Simulation summary

Q: What does r²SCAN with HSE06 band edges give for the Zr5Si3/CdZnTe2(001) contact (remark: this method failed a lab check: a barrier's change between two contacts on one III–V crystal; this method failed a lab check: a barrier's change between two nitrides or other such compounds on Si or Ge)?
A: The barrier height ΦBn is 0.741 eV and the barrier height ΦBp is 0.736 eV.

Task: estimate the r²SCAN+rVV10 result for monoclinic Ba6BiP3 (P2_1/m).
Answer: B0 29 GPa

Task: estimate the r²SCAN+rVV10 result for ZnGa2O4(111) (Fd-3m) deposited on ZrCl2(0001) (R3m).
Answer: work of separation W_sep 0.515 J/m², shortest interatomic distance across the interface 2.32 angstrom and interface dipole 0.962 eV

Task: estimate the r²SCAN+rVV10 result for I4/mcm Hf2Si(001) on Cmcm LaRh(010).
Answer: work of separation W_sep 2.72 J/m², shortest interatomic distance across the interface 2.63 angstrom and work function of Hf2Si minus that of LaRh 1.62 eV

Task: estimate the r²SCAN+rVV10 with HSE06 band edges result for the Lu2Si2O7(110) (C2/m)/Sc2Si2O7(110) (C2/m) heterojunction.
Answer: valence band offset (Lu2Si2O7 relative to Sc2Si2O7) 0.0198 eV and conduction band offset (Lu2Si2O7 relative to Sc2Si2O7) 0.358 eV

Task: estimate the r²SCAN+rVV10 with HSE06 band edges result for the SnO2(110) (P4_2/mnm)/NaTlO2(10-14) (R-3m) heterojunction.
Answer: valence band offset (SnO2 relative to NaTlO2) -0.626 eV and conduction band offset (SnO2 relative to NaTlO2) 0.400 eV

Task: estimate the r²SCAN+rVV10 result for P21/c Ag2SiS3(001) on P4/nmm BaHBr(001).
Answer: work of separation W_sep 0.483 J/m², shortest interatomic distance across the interface 2.81 angstrom and interface dipole 0.171 eV

Q: What does r²SCAN+rVV10 give for Au(111) (Fm-3m) deposited on SnNb2O6(100) (C2/c)?
A: The shortest interatomic distance across the interface is 2.76 angstrom and the interface dipole is 1.40 eV.

Q: What does r²SCAN+rVV10 give for Ti3AlN(111) (Pm-3m) deposited on PrH2(111) (Fm-3m)?
A: The work of separation W_sep is 2.21 J/m², the shortest interatomic distance across the interface is 1.97 angstrom and the work function of Ti3AlN minus that of PrH2 is 1.76 eV.

Q: What does r²SCAN+rVV10 with HSE06 band edges give for WSi2N4 on CdI2 (remark: this method failed a lab check: barrier for holes)?
A: The valence band offset (CdI2 relative to WSi2N4) is -0.965 eV.

Task: estimate the r²SCAN+rVV10 with HSE06 band edges result for Fm-3m CaTe(100) on P42/mnm SnO2(100).
Answer: valence band offset (CaTe relative to SnO2) 3.52 eV and conduction band offset (CaTe relative to SnO2) 2.70 eV

Q: What does r²SCAN+rVV10 give for Mg(0001) (P6_3/mmc) deposited on Si3N4(10-10) (P6_3/m)?
A: The shortest interatomic distance across the interface is 2.05 angstrom and the interface dipole is -1.45 eV.

Q: What does r²SCAN+rVV10 give for NbSi2(10-11) (P6_222) deposited on SrZnF4(112) (I4_1/a)?
A: The shortest interatomic distance across the interface is 1.79 angstrom and the interface dipole is 0.339 eV.

Task: estimate the HSE06 + spin-orbit coupling result for Si1−xGex (x = 0.375)/Si on a (001) Si0.75Ge0.25 substrate.
Answer: conduction band offset (Si relative to Si0.625Ge0.375) -0.284 eV, valence band offset (Si0.625Ge0.375 relative to Si) 0.269 eV, calculated band gap of Si0.625Ge0.375 0.976 eV and calculated band gap of Si 0.961 eV

Q: What does r²SCAN+rVV10 give for ZnO(10-10) (P6_3mc) deposited on SiO2(10-10) (P3_221)?
A: The shortest interatomic distance across the interface is 1.67 angstrom.

Task: estimate the DFT-r2SCAN result for the Sr/CdS(0001) contact.
Answer: interface energy -4.79 J/m²

Q: What does r²SCAN+rVV10 give for R-3m PdCoO2(01-12) on F-43m BN(110) (remark: this method failed a lab check: work of separation)?
A: The work of separation W_sep is 0.979 J/m².

Task: estimate the r²SCAN+rVV10 result for Ag(001) on HfO2(210) (polar orthorhombic hafnia structure) (remark: this method failed a lab check: a work of adhesion's change between two substrates).
Answer: work of separation W_sep 0.920 J/m², work of adhesion (lesser of the work of separation and twice the metal surface energy) 0.915 J/m² and contact angle 107 deg

Q: What does r²SCAN+rVV10 give for Cc Cu2SnS3(010) on C2/c Y2SiO5(20-1)?
A: The work of separation W_sep is 0.860 J/m², the shortest interatomic distance across the interface is 2.05 angstrom and the interface dipole is 1.85 eV.

Task: estimate the r²SCAN+rVV10 result for Sr3SiO5(110) (P4/ncc) deposited on HfO2(210) (Pca2_1).
Answer: work of separation W_sep 1.53 J/m², shortest interatomic distance across the interface 1.97 angstrom and interface dipole -2.35 eV

Task: estimate the r²SCAN+rVV10 result for BaMg2As2(10-11) (P-3m1) deposited on CuScS2(11-20) (P3m1).
Answer: work of separation W_sep 0.861 J/m², shortest interatomic distance across the interface 2.38 angstrom and interface dipole -1.19 eV

Q: What does DFT-r2SCAN give for Ga4SiO8 (C2/m)?
A: The G-modulus is 89 GPa and the Young's modulus is 231 GPa.

Task: estimate the r²SCAN+rVV10 with HSE06 band edges result for P42/mnm TiO2(100) on C2/m In2Ge2O7(110).
Answer: valence band offset (TiO2 relative to In2Ge2O7) 0.780 eV and conduction band offset (TiO2 relative to In2Ge2O7) 0.277 eV

Q: What does r²SCAN+rVV10 give for bilayer SrPSe3 (remark: this method failed a lab check: work of separation)?
A: The ideal work of separation is 0.227 J/m².

Q: What does r²SCAN+rVV10 give for monolayer PtS2 on Pd(100)?
A: The unrelaxed work of separation W_sep is 1.90 J/m², the sheet-to-surface distance is 2.03 angstrom, the WF of the contact is 5.17 eV and the E_vac(with sheet) − E_vac(without sheet) is 0.228 eV.

Task: estimate the r²SCAN+rVV10 with HSE06 band edges result for the SnS(100) (Pnma)/SiO2(10-10) (P3_221) heterojunction.
Answer: valence band offset (SnS relative to SiO2) 3.61 eV and conduction band offset (SnS relative to SiO2) -3.03 eV

Q: What does r²SCAN+rVV10 with HSE06 band edges give for a WSi2(101) (I4/mmm) contact to MoTe2(0001) (P6_3/mmc) (remark: this method failed a lab check: a barrier's change between two metals on one substrate)?
A: The barrier height ΦBn is 0.462 eV and the barrier height ΦBp is 0.746 eV.

Q: What does DFT-r2SCAN give for the a-ZrO2/Bi3Cu interface (remark: a learned potential made the glass; this method failed a lab check: effective work function on HfO₂)?
A: The effective workfunction Φ_eff is 4.37 eV.

Q: What does r²SCAN+rVV10 with HSE06 band edges give for a V2C(010) (Pbcn) contact to GeSe(100) (Pnma) (remark: this method failed a lab check: a barrier's change between two metals on one substrate)?
A: The barrier height ΦBn is 0.396 eV and the barrier height ΦBp is 0.936 eV.

Task: estimate the r²SCAN+rVV10 with HSE06 band edges result for I4/mmm BaO2(001) on I-42d CuGaSe2(110).
Answer: valence band offset (BaO2 relative to CuGaSe2) -1.27 eV and conduction band offset (BaO2 relative to CuGaSe2) 1.23 eV

Q: What does r²SCAN+rVV10 with HSE06 band edges give for the Ba2HfS4(001) (I4/mmm)/Al2O3(01-12) (R-3c) heterojunction?
A: The valence band offset (Ba2HfS4 relative to Al2O3) is 2.18 eV and the conduction band offset (Ba2HfS4 relative to Al2O3) is -4.39 eV.

Task: estimate the r²SCAN+rVV10 with HSE06 band edges result for the Zn2SnO4(001) (Imma) [spinel (100)]/MgF2(110) (P4_2/mnm) heterojunction.
Answer: valence band offset (Zn2SnO4 relative to MgF2) 3.95 eV and conduction band offset (Zn2SnO4 relative to MgF2) -2.87 eV